First-principles data

DFT (r2SCAN) gives CaB2C6 (No. 38) a D_calc of 2.16 g/cm3, a decomposition energy (negative if stable) of 49 meV/atom and an E_coh of 6.88 eV/atom. When Cu3Mo2O8(OH)2 (lindgrenite, P21/c) is measured, the density is 4.26 g/cm³. r2SCAN+U gives Cu3Mo2O8(OH)2 (No. 2) a D_calc of 4.35 g/cm3 and a decomposition energy (negative if stable) of -8 meV/atom. Measurements on Mg3(BO3)2 (Pnnm) find a density of 3.1 g/cm³ (kotoite, natural mineral). r2SCAN+rVV10 gives kotoite (Mg3(BO3)2) a D_calc of 3.13 g/cm3, a decomposition energy (negative if stable) of -13 meV/atom and an E_coh of 6.12 eV/atom. vdW-DF-cx gives BiIn3Te2 (No. 139) a D_calc of 7.54 g/cm3, a decomposition energy (negative if stable) of 16 meV/atom and a density of states at the Fermi level of 0.36 per eV per atom. DFT (r2SCAN) predicts that Ti5Sn (No. 11) has a D_calc of 5.54 g/cm3, a decomposition energy (negative if stable) of 13 meV/atom, an E_coh of 4.66 eV/atom and a density of states at the Fermi level of 0.52 per eV per atom. r2SCAN+U predicts that FeTi2O2(PO4)2 (No. 14) has a D_calc of 3.54 g/cm3 and a decomposition energy (negative if stable) of -7 meV/atom. r2SCAN+rVV10 predicts that KSc2F7 (No. 65) has a D_calc of 3.15 g/cm3, a decomposition energy (negative if stable) of -10 meV/atom and an E_coh of 5.66 eV/atom. When Mn2B (I4/mcm) is measured, the density is 7.19 g/cm³ (CuAl2 type, X-ray density, X-ray diffraction). DFT (r2SCAN) predicts that tetragonal Mn2B (No. 140) has a D_calc of 7.30 g/cm3, a decomposition energy (negative if stable) of 40 meV/atom, an E_coh of 4.49 eV/atom and a density of states at the Fermi level of 0.30 per eV per atom. DFT (r2SCAN) predicts that CaAl2S4 (No. 70) has a D_calc of 2.41 g/cm3, a decomposition energy (negative if stable) of -47 meV/atom and an E_coh of 4.65 eV/atom. As measured, Y2Si2O7 (C2/m) has a density of 4.02 g/cm³ (β, theoretical (X-ray) density). r2SCAN+rVV10 predicts that β-Y2Si2O7 (No. 12) has a D_calc of 4.04 g/cm3, a decomposition energy (negative if stable) of -23 meV/atom and an E_coh of 7.03 eV/atom. r2SCAN+U gives Mn2(PO4)3 (No. 148) a D_calc of 3.24 g/cm3, a decomposition energy (negative if stable) of 82 meV/atom and a density of states at the Fermi level of 0.43 per eV per atom. DFT (r2SCAN) predicts that MgTeO4 (No. 14) has a D_calc of 5.36 g/cm3, a decomposition energy (negative if stable) of -53 meV/atom and an E_coh of 4.33 eV/atom. DFT (r2SCAN) gives Cs3TlF6 (No. 139) a D_calc of 4.87 g/cm3, a decomposition energy (negative if stable) of 66 meV/atom and an E_coh of 3.52 eV/atom. Experimentally, MgTe (phase not stated) has a cohesive energy of 2.86 eV per atom (heats of formation). Experimentally, MgTe (wurtzite, P63mc) has a density of 3.85 g/cm³. r2SCAN+rVV10 predicts that zinc-blende MgTe has a D_calc of 3.78 g/cm3, a decomposition energy (negative if stable) of -492 meV/atom and an E_coh of 3.19 eV/atom. As measured, SO2 (phase not stated) has a density of 1.928 g/cm³ (82 K). r2SCAN+D4 gives SO2 (No. 41) a D_calc of 2.03 g/cm3 and a decomposition energy (negative if stable) of -36 meV/atom. DFT (r2SCAN) predicts that Sc5Ni2Sb (No. 140) has a D_calc of 4.86 g/cm3, a decomposition energy (negative if stable) of 15 meV/atom, an E_coh of 4.57 eV/atom and a density of states at the Fermi level of 0.82 per eV per atom. DFT (r2SCAN) predicts that BaCu4O4 (No. 125) has a D_calc of 5.68 g/cm3, a decomposition energy (negative if stable) of 66 meV/atom, an E_coh of 4.33 eV/atom and a density of states at the Fermi level of 0.41 per eV per atom. r2SCAN+rVV10 gives HfZrSeS5 (Pm) a D_calc of 4.96 g/cm3, a decomposition energy (negative if stable) of 10 meV/atom and an E_coh of 5.23 eV/atom. r2SCAN+rVV10 predicts that ZnAlSbTe (No. 156) has a D_calc of 4.94 g/cm3, a decomposition energy (negative if stable) of 13 meV/atom and an E_coh of 3.06 eV/atom. DFT (r2SCAN) gives NbAuAl2 (No. 123) a D_calc of 8.87 g/cm3, an E_coh of 4.71 eV/atom and a density of states at the Fermi level of 0.30 per eV per atom. Experiment gives FeTiO3 (ilmenite, R-3) a density of 4.7 g/cm³ (specific gravity). r2SCAN+U predicts that FeTiO3 (No. 9) has a D_calc of 4.78 g/cm3 and a decomposition energy (negative if stable) of 25 meV/atom. DFT (r2SCAN) gives SrV4O9 (No. 85) a D_calc of 3.89 g/cm3, a decomposition energy (negative if stable) of 30 meV/atom and an E_coh of 6.07 eV/atom. r2SCAN+U predicts that PrMnO4 (No. 141) has a D_calc of 4.93 g/cm3 and a decomposition energy (negative if stable) of 52 meV/atom. DFT (r2SCAN) predicts that ZnBeTe2 (No. 122) has a D_calc of 5.38 g/cm3, a decomposition energy (negative if stable) of 7 meV/atom and an E_coh of 2.96 eV/atom. DFT (r2SCAN) gives Ni3Rh (No. 194) a D_calc of 10.07 g/cm3, a decomposition energy (negative if stable) of 24 meV/atom, an E_coh of 4.83 eV/atom and a density of states at the Fermi level of 1.42 per eV per atom. r2SCAN+rVV10 predicts that La4BiTe3 (I4/mmm) has a D_calc of 6.92 g/cm3, a decomposition energy (negative if stable) of 0 meV/atom, an E_coh of 5.09 eV/atom and a density of states at the Fermi level of 0.57 per eV per atom. DFT (r2SCAN) predicts that Ho4BS3 (No. 65) has a D_calc of 7.81 g/cm3, a decomposition energy (negative if stable) of 10 meV/atom and a density of states at the Fermi level of 0.24 per eV per atom. DFT (r2SCAN) predicts that Li2InAlS4 (No. 82) has a D_calc of 2.77 g/cm3, a decomposition energy (negative if stable) of 1 meV/atom and an E_coh of 3.92 eV/atom. As measured, Ti2InN (hexagonal, P63/mmc) has a density of 6.54 g/cm³ (X-ray density). DFT (r2SCAN) predicts that Ti2InN (No. 194) (no spin) has a D_calc of 6.52 g/cm3, an E_coh of 5.35 eV/atom and a density of states at the Fermi level of 0.543 per eV per atom. DFT (r2SCAN) gives K2PbCl4 (No. 55) a D_calc of 3.22 g/cm3, a decomposition energy (negative if stable) of 0 meV/atom and an E_coh of 3.28 eV/atom. DFT (r2SCAN) gives LiPrS2 (No. 166) a D_calc of 3.89 g/cm3 and a decomposition energy (negative if stable) of 35 meV/atom. DFT (r2SCAN) gives lithiowodginite (LiTa3O8) a D_calc of 8.18 g/cm3, a decomposition energy (negative if stable) of -10 meV/atom and an E_coh of 7.05 eV/atom.